DFT results

PET-OMAD-S (machine-learned potential) predicts that C4Si3Ti (space group #156) (-1.5% uniaxial deformation along [11-20]) has a volume of 10.9 Å³ per atom.
DFT (LDA) gives pyrite-type palladium diselenide an average DOS within approximately ±0.4 eV of the Fermi level of 0.550 states/eV per atom.
DFT (LDA) predicts that N5Nb2Ru2Zr (space group #44) (remark: doubtful: it includes the strain energy of another functional's geometry) has an E_form of -1.11 eV per atom.
PET-OMat-S (machine-learned potential) gives Al6NiPt3 (space group #156) an arithmetic mean of the Voigt and Reuss shear moduli of 74.04 GPa, a Hill Young's modulus E_H of 189.8 GPa, a C11 of 231.3 GPa, a C12 of 101.0 GPa, a C13 of 91.25 GPa and a C33 of 278.2 GPa.
PET-OMAD-S (machine-learned potential) predicts that GaAlNP (space group Pmm2) has an E_form of -0.53 eV per atom.
DFT-PBEsol predicts that Ag3AuIn (space group #160) (under biaxial strain of +1.5% in the (0001) plane) (remark: doubtful) has a strain energy of 3.734 meV atom⁻¹.
DFT (r2SCAN) gives CuPt-ordered AlAs2Ga (space group #160) (-0.75% uniaxial deformation along [0001]) a frequency of the lowest Γ-point optical mode (negative values denote imaginary frequencies) of 66.23 1/cm.
CHGNet 0.3.0+D3(BJ) (machine-learned potential) predicts that AlN3Sc2 (space group #71) (remark: without LO-TO splitting) has a highest Γ-point phonon frequency of 543 1/cm.
SevenNet-0+D3(BJ) (machine-learned potential) gives zinc hexafluorostannate (space group #6) (under biaxial strain of +1% in the (100) plane) a strain energy of 0.740 meV atom⁻¹ and an average in-plane stress (tensile positive) of 0.874 GPa.
DFT-PBEsol predicts that Ni3Sb4Zr3 (space group #220) has a frequency of the lowest Γ-point optical mode (negative values denote imaginary frequencies) of 91.16 1/cm.
DFT-PBEsol predicts that a 2D slab of Ba3Cl5I (lattice fixed to that of Pb3ICl5) has a theoretical lowest direct bandgap of 4.205 eV.
DFT (r2SCAN) predicts that HfN2Zr (space group #187) (+3.6% uniaxial deformation along [0001], cell otherwise fixed) (remark: doubtful) has an avg. Fermi velocity v_F of 5.548 10⁵ m/s.
DFT (r2SCAN) gives Cd3S2Se (space group #12) a theoretical energy band gap of 0.52 eV.
DFT (LDA) gives HfMo2Se6 (space group #164) an average DOS within approximately ±0.2 eV of the Fermi level of 0.383 states/eV per atom.
DFT-PBEsol gives InGa2ScN4 (space group P-42m) a bulk modulus B_0 of 160 GPa.
DFT (r2SCAN) gives O8SiWZr2 (space group #160) a ρ of 2.779 g/cm^3, an avg. NN distance r_NN of 1.779 angstrom, an a of 5.944 angstrom, a cell parameter along the c axis of 30.61 angstrom and an average distance from the Zr site to its 4 nearest neighbors of 1.970 angstrom.